Simulation summary

| Crystal | Symmetry | System | Method | Result | expt. |
|---|---|---|---|---|---|
| Pt5Hf4SnS20 | C2/m | - | r2SCAN+rVV10 | calculated density 6.48 g/cc; E_compound − E_competing phases 26 meV atom⁻¹; cohesive energy 5.05 eV per atom | - |
| ordered W₀.₅Mo₀.₅AlB | Amm2, No. 38 | - | r²SCAN | calculated density 8.52 g/cc; E_compound − E_competing phases -3 meV atom⁻¹; cohesive energy 5.93 eV per atom; DOS(E_F) 0.20 per eV per atom | - |
| Cu₆MgZn₅ | C2/m, No. 12 | - | r²SCAN | calculated density 7.92 g/cc; E_compound − E_competing phases 31 meV atom⁻¹; cohesive energy 2.80 eV per atom; DOS(E_F) 0.23 per eV per atom | - |
| K₃NaP₁₄Zn | P1, No. 1 | - | r²SCAN | calculated density 2.08 g/cc; E_compound − E_competing phases 42 meV atom⁻¹; cohesive energy 3.14 eV per atom | - |
| O₈Pd₃Sn | P2/m, No. 10 | - | r²SCAN | calculated density 6.42 g/cc; E_compound − E_competing phases 49 meV atom⁻¹; cohesive energy 3.95 eV per atom | - |
| Ga₂O₅Si | P1̄, No. 2 | - | r²SCAN | calculated density 5.12 g/cc; E_compound − E_competing phases 25 meV atom⁻¹; cohesive energy 5.48 eV per atom | - |
| ZrCl2 | P63/mmc | - | r2SCAN+rVV10 | calculated density 4.19 g/cc; E_compound − E_competing phases -102 meV atom⁻¹; cohesive energy 4.91 eV per atom | - |
| BAs3O6 | P21 | - | r²SCAN | calculated density 3.51 g/cc; E_compound − E_competing phases 46 meV atom⁻¹; cohesive energy 4.72 eV per atom | - |
| AlLi₅Mg₂P₄ | I4̄2m, No. 121 | - | r²SCAN | calculated density 1.90 g/cc; E_compound − E_competing phases 11 meV atom⁻¹; cohesive energy 3.24 eV per atom | - |
| Pd₄W | I4/m, No. 87 | - | r²SCAN | calculated density 13.67 g/cc; E_compound − E_competing phases 25 meV atom⁻¹; cohesive energy 4.94 eV per atom; DOS(E_F) 0.77 per eV per atom | - |
| BPPt | Cmc2₁, No. 36 | NSP calculation | HSE | calculated density 10.21 g/cc | - |
| ordered BaHf₀.₈₇₅Ti₀.₁₂₅O₃ | Pm3̄m, No. 221 | - | r²SCAN | calculated density 8.04 g/cc; E_compound − E_competing phases 6 meV atom⁻¹; cohesive energy 6.96 eV per atom | - |
| LiO₂ (lithium superoxide) | R3̄m, No. 166 | - | r²SCAN | calculated density 2.40 g/cc; E_compound − E_competing phases 41 meV atom⁻¹; cohesive energy 3.41 eV per atom; DOS(E_F) 0.27 per eV per atom | - |
| Ba₃TeO₆ (barium orthotellurate) | I4₁/a, No. 88 | - | r2SCAN+rVV10 | calculated density 6.48 g/cc; E_compound − E_competing phases -142 meV atom⁻¹; cohesive energy 5.21 eV per atom | - |
| F₆MnNi₂ | P4₂/mnm, No. 136 | - | r2SCAN+U | calculated density 4.49 g/cc | - |
| Ba2Mg17 | R-3m | - | r²SCAN | calculated density 2.27 g/cc; E_compound − E_competing phases -9 meV atom⁻¹; cohesive energy 1.82 eV per atom; DOS(E_F) 0.53 per eV per atom | - |
| hexagonal GeMn₃ | - | - | r²SCAN | calculated density 7.22 g/cc; E_compound − E_competing phases 36 meV atom⁻¹; cohesive energy 3.51 eV per atom; DOS(E_F) 0.59 per eV per atom | - |
| Cu₂O₇Y₄ | C2/m, No. 12 | - | r2SCAN+U | calculated density 5.00 g/cc; E_compound − E_competing phases 83 meV atom⁻¹ | - |
| CaCl₂HLaO | P4/nmm, No. 129 | - | r²SCAN | calculated density 4.02 g/cc; E_compound − E_competing phases 16 meV atom⁻¹; cohesive energy 4.91 eV per atom | - |
| Ge₅Nb₁₉ | P2/m, No. 10 | - | r²SCAN | calculated density 8.54 g/cc; E_compound − E_competing phases 20 meV atom⁻¹; cohesive energy 6.20 eV per atom; DOS(E_F) 1.02 per eV per atom | - |
| Ni5CuZn3 | I4mm | - | r²SCAN | calculated density 9.04 g/cc; E_compound − E_competing phases 39 meV atom⁻¹; cohesive energy 3.64 eV per atom; DOS(E_F) 0.55 per eV per atom | - |
| Ta₄W₃ | P6/mmm, No. 191 | - | r²SCAN | calculated density 17.12 g/cc; E_compound − E_competing phases 87 meV atom⁻¹; cohesive energy 7.97 eV per atom; DOS(E_F) 0.90 per eV per atom | - |
| cubic perovskite CaCoH₃ | - | - | r²SCAN | calculated density 3.87 g/cc; E_compound − E_competing phases 5 meV atom⁻¹; cohesive energy 3.28 eV per atom | - |
| Nb₂Ni | I4/mcm, No. 140 | - | r²SCAN | calculated density 8.69 g/cc; E_compound − E_competing phases -18 meV atom⁻¹; cohesive energy 6.01 eV per atom; DOS(E_F) 1.18 per eV per atom | - |
| β-LiO₂Rh | - | - | r²SCAN | calculated density 6.18 g/cc; E_compound − E_competing phases 8 meV atom⁻¹; cohesive energy 4.59 eV per atom | - |
| Au₂MgSiTe₄ | I4̄2m, No. 121 | - | r2SCAN+rVV10 | calculated density 6.59 g/cc; E_compound − E_competing phases 103 meV atom⁻¹; cohesive energy 3.25 eV per atom | - |
| Co3O4 | Fd-3m | - | r2SCAN+U | calculated density 6.05 g/cc | density = 6.11 g/cm³ (cubic, 298 K) |
| Dy₂HfRu₃ | P4/mmm, No. 123 | - | GGA-PBEsol | calculated density 12.48 g/cc; DOS(E_F) 0.51 per eV per atom | - |
| Rb2Sn5As6 | I-43m | - | r2SCAN+rVV10 | calculated density 4.71 g/cc; E_compound − E_competing phases 239 meV atom⁻¹; cohesive energy 2.97 eV per atom | - |
| TlCuO | P21/m | - | r2SCAN+U | calculated density 8.07 g/cc | - |
| AuC₄K₅N₄ | R3m, No. 160 | - | r2SCAN+rVV10 | calculated density 2.43 g/cc; E_compound − E_competing phases 163 meV atom⁻¹; cohesive energy 4.51 eV per atom | - |
| N₅Ti₄W | I4/m, No. 87 | - | r²SCAN | calculated density 7.72 g/cc; E_compound − E_competing phases 87 meV atom⁻¹; cohesive energy 6.62 eV per atom; DOS(E_F) 0.41 per eV per atom | - |